At the r2SCAN+rVV10 level, a surface O atom (bonded to Hf, and to Hf of the adsorbate; accepting an H bond from O; level with the adsorbate-free surface's top heavy atom) beside the adsorbed product of the step O-H* + HfCp(NMe2)3 → O-Hf(NMe2)3* + CpH on hydroxylated monoclinic HfO2(-111), with 2.3 terminal OH and 2.3 bridging OH per nm² (coverage 0.76 per nm²) (remark: the product may have lower forms) shows a bond length d(O-Hf) of 2.06 angstrom, a d(O–Hf_ads) of 1.92 angstrom and a d(H···A) of the H-bond accepted from O of 1.88 angstrom.

At the scalar-relativistic LDA level, an isolated system of one neutral sodium atom and one neutral krypton atom (most stable electronic state found, E = 0 for the dissociated atoms) (remark: not checked against measurements) shows an interatomic potential at 0.2 Å of 7599.7 eV, an interatomic potential at 0.25 Å of 4782.4 eV, an interatomic potential at 0.3 Å of 3134.6 eV, an interatomic potential at 0.35 Å of 2131.4 eV, an interatomic potential at 0.4 Å of 1503.3 eV and an interatomic potential at 0.45 Å of 1097.8 eV.

At the DD-r2SCAN level, O at an interstitial site adjacent to an As-on-Si substitution in 4H-carborundum [P63mc, No. 186] (ground-state structure at each charge state q) (remark: not checked against measurements) shows a defect relaxation volume in charge state -1 at EF = E_VBM of 11.7 Å3, a relaxation volume at charge -1, Fermi level at the bottom of the conduction band of 11.2 Å3, a biaxial strain coefficient of the formation energy ((001) plane, tensile strain positive) in charge state -1, Fermi energy at the valence-band maximum of -254 meV/%, a dE_f/dε for uniaxial stress ∥ [100] (ε > 0 in tension, q = -1, EF = E_VBM, min. over orientations) of -105 meV/% and a maximum strain derivative of the defect formation energy over orientations, uniaxial tension along [100], charge state -1, Fermi level at the VBM of -93 meV/%.

At the RPBE//rev-vdW-DF2 level, an adsorbed H atom on Ir(111) in the presence of preadsorbed ethylcyclopentadienyl (2.5 nm⁻²) (supercell area of 1.61 nm²) (remark: the same calculation in rev-vdW-DF2 missed its lab check on clean surfaces) shows a formation energy E_f with respect to gaseous H2 of -0.23 eV.

At the ωB97M-V/SMD//B3LYP-D4 with 12 explicit outer waters level, [Ti(C4H4O6)(OH)2(H2O)2](aq) (octahedral, singlet, ligand bound by 1 alcohol O and 1 carboxyl O, protonated at alcohol O and carboxyl O; ligand, in any protonation state: L-tartrate) shows a total outer-water charge (IAO) of 0.14 e.

According to DFT-r2SCAN, an In atom (bonded to 5 O; to 4 O without the defect; 2.84 Å from the defect) at interstitial H (charge +1; as a hydroxyl; nearest metals Ga at 2.5 Å, Ga at 2.7 Å, In at 2.8 Å, Ga at 3.3 Å and Ga at 3.9 Å) in InGaZnO4 (amorphous, low density, 4.75 g/cm³) (remark: not checked against measurements; a learned potential made the glass; includes a lasting rearrangement of the glass; without the cell's charged background, about 0.2 eV higher per unit of positive charge; with the core hole its sign may differ) has an initial-state contribution to the In 1s binding energy shift from the average over In atoms in the defect-free film of 0.16 eV and an initial-state chemical shift of the In 1s XPS binding energy from the same atom's defect-free value of -0.20 eV.

According to DFT-PBEsol, monoclinic BaSb3 (barium antimonide) [C2/m, No. 12] (r2SCAN-relaxed structure, c < b < a) (remark: without dispersion, so weakly bound layers or chains may lie too far apart) has a mean Fermi velocity vF of 5.53 ×10⁵ m/s.

According to optB86b-vdW on r2SCAN geometries, Cu migration by the vacancy mechanism in MoP [P-6m2] (on Mo's site, paired with a vacancy of Mo) (remark: not checked against measurements; a structure wasn't relaxed in its final electronic state) has an Eb(solute–vacancy), with Eb > 0 for attraction of 0.15 eV.

At the r2SCAN on HSE06 geometries level, a vacancy on the Si sublattice in zinc-blende SiGe (an ordered alloy, charge -2, spin 1, about C3v symmetry, nucleus: Ge with 3 Si at 2.41 to 2.44 Å, with the most spin, mean of 3 alike) (remark: the ground state is unsure) shows a ∫(ρ↑ − ρ↓) dV over the atom's Voronoi cell of 0.280 electrons.

At the r2SCAN+rVV10//rev-vdW-DF2 level, the splitting of an adsorbed O2 molecule into 2 O adatoms on O-precovered Rh(211), initial O coverage 16.9 nm⁻² (supercell area of 1.07 nm²) (remark: the same calculation in rev-vdW-DF2 missed its lab check on clean surfaces' barriers; the surface itself rearranges; the energy of spin polarization is rev-vdW-DF2's; the layer rearranges into a higher form than its reference, and a lower one may exist; the layer has a lower arrangement that the search missed; may include a further rebuilding of the surface; the layer is metastable; the slab's lower magnetic state isn't used) shows a forward barrier Ea,fwd, referenced to the adsorbed reactant of 0.63 eV.

According to r2SCAN+rVV10, wurtzite AlN with Mg on 4.17% of the cation sites and O on 4.17% of the anion sites (stress-free, one quasi-random Al46Mg2N46O2 cell, uniform polarization reversal through the layered hexagonal structure) has a half of the polarisation reversal 2P_s along the c-axis of 131.6 μC cm⁻², a mean distance moved by the anions relative to the cations of 1.171 angstrom and a Z* of an anion averaged over its travel of -2.93 e.

According to B2GP-PLYP-D3(BJ)//ωB97X-D3(BJ), the fragmentation of an isolated H2O2 molecule into OH⁻ and OH upon electron attachment (parent molecule: hydrogen peroxide) (remark: not checked against measurements) has a thermochemical threshold at 0 K of 0.17 eV.